compound, case, functional, remark, result
"methylated amorphous SiO2 (a model of SiOCH), with 2.8 Si-CH3 and 1.4 OH per nm², carrying the product of O-H* + CoCp(CO)2 → O-Co(CO)2* + CpH", "H2 adsorbed, 1.45 nm² cell, gas at 10 Pa", transition-state theory on HSE06-D3(BJ)//r²SCAN+rVV10, not checked against measurements; a structure isn't fully relaxed; one patch of a glass that a learned potential made; the slab may have a lower form, "log10(θ) at adsorption-desorption equilibrium for the intact molecule, 250 °C, reactions ignored -8.6"
bare (100) face of TiN, "reaction [C4H9S]* + CCTBA → [C4H9S]Co2(CO)5(C6H10)* + CO (CCTBA = dicobalt hexacarbonyl tert-butylacetylene) at a full inhibitor layer of butanethiol (bound by BuSH → C4H9S* + ½ H2; 5.6 per nm²), less one molecule per cell,, cell footprint 1.78 nm², gas pressure set to 10 Pa", transition-state theory on rev-vdW-DF2//r²SCAN+rVV10, "not checked against measurements; a structure isn't fully relaxed; from a constrained structure, not a true saddle; its electronic state is in doubt; the final products' energy is unknown; the reference layer relaxed to a lower form; with estimated vibrations", "log10 of the site-normalized net reaction rate in s⁻¹ at 150 °C, with competing channels neglected -53.6; log10 of the site-normalized net reaction rate in s⁻¹ at 250 °C, with competing channels neglected -43.8; log10 of the site-normalized net reaction rate in s⁻¹ at 350 °C, with competing channels neglected -37.1"